First-principles data

crystal, symmetry, case, functional, remark, result
double perovskite Gd2ZnTiO6, -, (010) facet, r²SCAN+U+rVV10, -, semilocal electron affinity 2.95 eV; semilocal ionisation energy 6.51 eV
Al2Se2S, Imm2, -, "the study of doping limits (r²SCAN+rVV10, against HSE06's band edges)", -, p-type doping limit above the valence-band top 0.13 eV
CaLaMgTaO6, P2_1, -, r²SCAN+rVV10, -, volume 12 Å³/atom
Zr3WN6, Ia-3, -, HSE06, -, computed least direct gap 1.86 eV
NaSbI4, C2/m, (310) facet, r²SCAN+rVV10, -, surface energy 0.2 J/m2
pyrite-type ZnSe2, Pa-3, -, r2SCAN, -, volume 21 Å³/atom
Ho2Mo2C3, C2/m, -, r2SCAN, -, shear modulus 109 GPa; Young's modulus 270 GPa
Li3Ni4Ge2, P-3m1, -, r2SCAN, -, formation energy -0.3 eV/atom
BaAu2Zn3, C2/m, interstitial Ne, r2SCAN, -, binding energy of one added Ne atom -0.84 eV; volume that one added Ne atom takes up 15.8 Å³; change of the cell's net moment with one Ne atom added 0.00 μB
Y5UN6, C2/m, -, PBEsol, -, density 7.52 g/cm³; energy above competing phases -16 meV/atom; states at Fermi level 0.46 per eV per atom
ZrTiInN, P-3m1, (10-11) facet, r2SCAN, -, work function 3.9 eV
Zr4N, Cmce, (041) facet, PBEsol, -, surface energy 1.9 J/m2
CaMgGeO4 olivine, -, -, r²SCAN+U, -, bulk modulus 105 GPa
C6N4, P21/c, -, r²SCAN+rVV10, -, shear modulus 5 GPa; Young's modulus 14 GPa
potassium cuprate(III) (KCuO2), Cmcm, "neutral vacancy on the O sublattice, O-rich", r2SCAN, -, formation energy 2.3 eV
Ba2PdO4, I4/mmm, -, r2SCAN, the magnetic order is undecided, magnetic moment 0.0 μB/atom
LiHf2N3, Cmcm, -, r²SCANh, -, magnetic moment 0.0 μB/atom
eta-carbide W4Ni2C, -, -, r2SCAN, -, bulk modulus 329 GPa
AgCu3Al4Se8, P1, -, r²SCAN+rVV10, -, density 4.88 g/cm³; energy above competing phases 6 meV/atom; cohesive energy 3.98 eV/atom
CuCd2GaTe4, I-42m, "neutral vacancy on the Cd sublattice, Cd-rich", r²SCAN+rVV10, -, formation energy 1.8 eV
K2AgNbS4, Fddd, -, r2SCAN, -, computed least direct gap 2.43 eV
Gd3YO6, R-3, "ion: Cu, by: interstitial, directions: 1", "a search for hops corrected in HSE06 (with a learned potential, which alone relaxed some or all structures)", -, "migration barrier for interstitial Cu along the easiest path, by HSE06 0.905 eV"
ferroelectric strontium bismuth niobium oxide, -, -, r2SCAN, -, magnetic moment 0.0 μB/atom
Mn3FeS6, R-3, -, r²SCAN+rVV10, -, shear modulus 38 GPa; Young's modulus 94 GPa
Fe3Co4Si, I4/mmm, (114) surface, r2SCAN, "on (114), O next to Fe, H to Co and Fe", barrier to splitting adsorbed H2O in r2SCAN 0.64 eV; barrier to splitting gaseous H2O in r2SCAN 0.06 eV; transition-state energy for splitting H2O in r2SCAN 0.065 eV
CuMg2AlSe4, Pmn2_1, -, a search for surface states (r²SCAN), -, computed part of the gap that surface states fill 0.12 eV; computed reach of filled surface states into the gap 0.12 eV; computed reach of empty surface states into the gap 0.00 eV
Ba8CrRh7F40, P-1, -, HSEsol, -, computed band gap 3.3 eV
HgZnSe2, I-42d, (103) facet, r2SCAN, -, surface energy 0.4 J/m2
AgZn2GaSe4, I-42m, -, G₀W₀@r²SCAN (with r²SCAN's spin-orbit coupling added), -, computed excess of the least direct gap over the band gap by G0W0 with spin-orbit coupling 0.00 eV
MgHf2O5, Cmcm, -, HSE06, -, computed band gap 6.5 eV
VMoC, P3m1, interstitial O, PBEsol, -, binding energy of one added O atom 1.62 eV; volume that one added O atom takes up 9.0 Å³; change of the cell's net moment with one O atom added 0.00 μB
defect chalcopyrite cadmium indium selenide, -, -, r²SCAN+rVV10, -, binding energy of a hydrogen-like donor 20.5 meV; orbital radius of a hydrogen-like donor 34.9 Å; static permittivity that screens a point charge 10.1